crystal & case & theory & remark & decadic logarithm of the reactive sticking coefficient at 300 °C in the absence of blocking by the layer \\
\hline
the reaction HCOOH* → COOH* + H* on Ru(0001) precovered with 1.3 hfac per nm² & 1.59 nm² cell, hfac: hexafluoroacetylacetonate & harmonic transition-state theory on optB88-vdW//rev-vdW-DF2 & the same calculation in rev-vdW-DF2 missed its lab check on clean surfaces' barriers; any barrier to entering the layer is left out & 0.0 \\
the reaction Ir(cod)(Cp)* → Ir(cyclo[CCHCHCHCH])(cod)* + H* on Ir(211) precovered with 7.7 NH per nm² & 1.82 nm² cell, cod: 1,5-cyclooctadiene & harmonic transition-state theory on RPBE//rev-vdW-DF2 & any barrier to entering the layer is left out; may be too fast, as any rise to the separated fragments isn't counted & -28.8 \\
surface reaction SiH(CH$_3$)$_3$(ads) → Si(CH$_3$)$_3$(ads) + H(ads) on Cp-covered Mo(110) (2.3 Cp nm⁻²) & surface cell area 1.75 nm² & harmonic transition-state theory on RPBE//rev-vdW-DF2 & any barrier to entering the layer is left out; may be too fast, as any rise to the separated fragments isn't counted & -12.0 \\
the reaction Rh(C2H4)2(Cp)* → Rh(C2H4)2* + (Cp)* on Rh(111) precovered with 5.1 O per nm² & 1.57 nm² cell & harmonic transition-state theory on optB88-vdW//rev-vdW-DF2 & the same calculation in rev-vdW-DF2 missed its lab check on clean surfaces' barriers; any barrier to entering the layer is left out; only an estimate, as no saddle converged; may be too fast, as any rise to the separated fragments isn't counted & -1.1 \\